Computed values

Formula; System; Functional; Remark; Adsorption energy E_ads of the reactant (negative = exothermic) [eV]; Reaction energy ΔE (separated reactants → product) [eV]; ΔE from isolated reactants to the product in its lowest-energy configuration found [eV]
clean (110)-oriented InP surface; "reaction NH3(g) → NH2* + H* (dissociative adsorption; NH2 goes to the In atom and H to the P atom) at two bonded surface atoms (bare In and bare P), 1.47 nm² cell"; rev-vdW-DF2//r2SCAN+rVV10; not checked against measurements; -1.12; 0.52; -0.07